Computed values

| Formula | Space group | Method | Result |
|---|---|---|---|
| SrAu2 | Imma | r2SCAN meta-GGA | Im ε_inter at ħω = 3 eV 7.6; Im ε_inter at ħω = 5 eV 5.1 |
| BaIn2Ge2 | I4/mmm | r2SCAN meta-GGA | Im ε_inter at ħω = 0.5 eV 16; Im ε_inter at ħω = 0.75 eV 10; Im ε_inter at ħω = 1 eV 6.1; Im ε_inter at ħω = 1.25 eV 6.9; Im ε_inter at ħω = 1.5 eV 13; Im ε_inter at ħω = 2 eV 19 |
| Sc2Pt3 | Fdd2 | r2SCAN meta-GGA | Im ε_inter at ħω = 3 eV 17; Im ε_inter at ħω = 5 eV 9.9 |
| TaCo3Ga2 | P-3m1 | r2SCAN meta-GGA | Im ε_inter at ħω = 0.5 eV 20; Im ε_inter at ħω = 0.75 eV 19; Im ε_inter at ħω = 1 eV 22; Im ε_inter at ħω = 1.25 eV 23; Im ε_inter at ħω = 1.5 eV 25; Im ε_inter at ħω = 2 eV 21 |
| Cu3Si | Imm2 | r2SCAN meta-GGA | Im ε_inter at ħω = 0.5 eV 16; Im ε_inter at ħω = 0.75 eV 18; Im ε_inter at ħω = 1 eV 29; Im ε_inter at ħω = 1.25 eV 22; Im ε_inter at ħω = 1.5 eV 21; Im ε_inter at ħω = 2 eV 22 |
| TiS | Pnma | r2SCAN meta-GGA | Im ε_inter at ħω = 3 eV 8.2; Im ε_inter at ħω = 5 eV 6.0 |
| Nb2AlC MAX phase | - | r2SCAN meta-GGA | Im ε_inter at ħω = 0.5 eV 23; Im ε_inter at ħω = 0.75 eV 21; Im ε_inter at ħω = 1 eV 20; Im ε_inter at ħω = 1.25 eV 19; Im ε_inter at ħω = 1.5 eV 19; Im ε_inter at ħω = 2 eV 16 |
| ScAl2 | P63/mmc | r2SCAN meta-GGA | Im ε_inter at ħω = 0.5 eV 70; Im ε_inter at ħω = 0.75 eV 37; Im ε_inter at ħω = 1 eV 38; Im ε_inter at ħω = 1.25 eV 24; Im ε_inter at ħω = 1.5 eV 23; Im ε_inter at ħω = 2 eV 27 |
| YHf2Ga9 | P4/mmm | r2SCAN meta-GGA | Im ε_inter at ħω = 0.5 eV 158; Im ε_inter at ħω = 0.75 eV 66; Im ε_inter at ħω = 1 eV 35; Im ε_inter at ħω = 1.25 eV 26; Im ε_inter at ħω = 1.5 eV 21; Im ε_inter at ħω = 2 eV 23 |
| MnCu3 | I4/mmm | r2SCAN meta-GGA | Im ε_inter at ħω = 3 eV 14; Im ε_inter at ħω = 5 eV 5.7 |
| La2MgP2 | P4/mbm | r2SCAN meta-GGA | Im ε_inter at ħω = 3 eV 9.7; Im ε_inter at ħω = 5 eV 8.6 |
| MgZrGe | Pnma | r2SCAN meta-GGA | Im ε_inter at ħω = 0.5 eV 44; Im ε_inter at ħω = 0.75 eV 30; Im ε_inter at ħω = 1 eV 28; Im ε_inter at ħω = 1.25 eV 24; Im ε_inter at ħω = 1.5 eV 24; Im ε_inter at ħω = 2 eV 18 |
| Ba2Au2In | Cmmm | r2SCAN meta-GGA | Im ε_inter at ħω = 3 eV 6.3; Im ε_inter at ħω = 5 eV 5.1 |
| Ag4Au | C2/m | r2SCAN meta-GGA | Im ε_inter at ħω = 3 eV 2.0; Im ε_inter at ħω = 5 eV 4.2 |
| Sc5Rh4Ir | P4/mmm | r2SCAN meta-GGA | Im ε_inter at ħω = 0.5 eV 93; Im ε_inter at ħω = 0.75 eV 60; Im ε_inter at ħω = 1 eV 50; Im ε_inter at ħω = 1.25 eV 28; Im ε_inter at ħω = 1.5 eV 19; Im ε_inter at ħω = 2 eV 10 |
| RbKAl2Sn2 | P4mm | r2SCAN meta-GGA | Im ε_inter at ħω = 0.5 eV 2.8; Im ε_inter at ħω = 0.75 eV 4.2; Im ε_inter at ħω = 1 eV 4.0; Im ε_inter at ħω = 1.25 eV 3.6; Im ε_inter at ħω = 1.5 eV 2.5; Im ε_inter at ħω = 2 eV 19 |